Compound & Symmetry & Theory & Remark & Formation energy [eV/atom] \\
\hline
GaAlIn3Sc3N8 & P2/m, no. 10 & PET-OMat-S (machine-learned potential) & - & -0.7 \\
YCo4Ga & F-43m & LDA & doubtful & -0.2 \\
AlYN2 & C2/m, no. 12 & r2SCAN & - & -1.6 \\
Pd3Ca2 & Immm, no. 71 & BEEF-vdW & doubtful: it includes the strain energy of another functional's geometry & -0.7 \\
NiCuLa3 & Cmcm, no. 63 & rev-vdW-DF2 & doubtful: it includes the strain energy of another functional's geometry & -0.2 \\
WVSe3Te & P3m1, no. 156 & HSE06+D3(BJ) & - & -0.6 \\
AlNiRuTi & F-43m, no. 216 & OFR2 & - & -0.7 \\
PbCs2SeSO8 & R3m, no. 160 & r2SCAN & - & -1.6 \\
Pt5Os & Cmmm, no. 65 & PBEsol & - & 0.1 \\
HgCa2Si & Fm-3m, no. 225 & r2SCAN-L & - & -0.5 \\
Mo2PtReS8 & P-6m2, no. 187 & HSE06+D3(BJ) & - & -0.6 \\
ZnHg2Mg3S6 & P3m1, no. 156 & TPSS & doubtful: it includes the strain energy of another functional's geometry & -0.9 \\